Calculated properties

Calculations on P21/c Hf0.5Zr0.5O2 with 3.12% of the cations replaced by Te (relaxed lattice parameters and positions (zero stress), one Zr16Hf15TeO64 SQS, no configurational averaging) with r²SCAN+rVV10 yield an average Bader charge of Te of 2.50 e, an average Bader charge of Hf of 2.72 e, an average Bader charge of Zr of 2.69 e and an average Bader charge of O of -1.35 e. With r²SCAN+rVV10, we obtain for Hf0.5Zr0.5O2 + 12.5 at.% Te (cation basis), orthorhombic Pbca, antipolar (relaxed lattice parameters and positions (zero stress), one Hf14Zr14Te4O64 SQS, no configurational averaging) an average Bader charge of Te of 2.48 e, an average Bader charge of Hf of 2.73 e, an average Bader charge of Zr of 2.69 e and an average Bader charge of O of -1.34 e. With r²SCAN+rVV10, we obtain for P21/c ZrO2 with 3.12% of the cations replaced by Te (relaxed lattice parameters and positions (zero stress), one Zr31TeO64 SQS, no configurational averaging) an average Bader charge of Te of 2.50 e, an average Bader charge of Zr of 2.68 e and an average Bader charge of O of -1.34 e.